Calculations on PtSnSb$_{2}$ in No. 2 with HSE06 with spin-orbit coupling yield a SOC-included electronic gap at the HSE06 level of 0.00 eV, an E$_{inv}$ (HSE06, negative for inverted bands) of -0.93 eV and a HSE06 topological band gap of 0.00 eV.
With HSE06 with spin-orbit coupling, we obtain for Pd$_{3}$SeS$_{2}$ in No. 131 a SOC-included electronic gap at the HSE06 level of 0.58 eV and an E$_{inv}$ (HSE06, negative for inverted bands) of 0.83 eV.
Calculations on PbSb$_{4}$Te$_{7}$ in No. 164 with HSE06 with spin-orbit coupling yield a SOC-included electronic gap at the HSE06 level of 0.17 eV, an E$_{inv}$ (HSE06, negative for inverted bands) of -0.18 eV and a HSE06 topological band gap of 0.17 eV.
With HSE06 with spin-orbit coupling, we obtain for InGa$_{3}$Sb$_{4}$ in No. 215 a SOC-included electronic gap at the HSE06 level of 0.27 eV and an E$_{inv}$ (HSE06, negative for inverted bands) of 0.27 eV.
Calculations on Na$_{4}$Ba$_{5}$Pb$_{2}$Sb$_{4}$ in No. 164 with HSE06 with spin-orbit coupling yield a SOC-included electronic gap at the HSE06 level of 0.23 eV and a HSE06 topological band gap of 0.23 eV.
With HSE06 with spin-orbit coupling, we obtain for Sb$_{2}$Te in No. 11 a SOC-included electronic gap at the HSE06 level of 0.00 eV and a HSE06 topological band gap of 0.00 eV.
Calculations on MoPt$_{3}$Sb$_{12}$ in No. 148 with HSE06 with spin-orbit coupling yield a SOC-included electronic gap at the HSE06 level of 0.00 eV, an E$_{inv}$ (HSE06, negative for inverted bands) of -0.24 eV and a HSE06 topological band gap of 0.00 eV.